r2SCAN gives Mg$_2$B$_{24}$C (001) in P$\bar{4}$n2 (outermost layer Mg, subsurface 2 B) a work function φ of 4.40 eV. r2SCAN+rVV10 predicts that C$_{20}$H$_{31}$N$_8$O$_{11}$V$_3$Zn$_2$ (010) in P1 (outermost layer C, subsurface O, 3 H (out of 4 H) and N, from the bulk band edges) has a CBM depth below vacuum of 4.10 eV.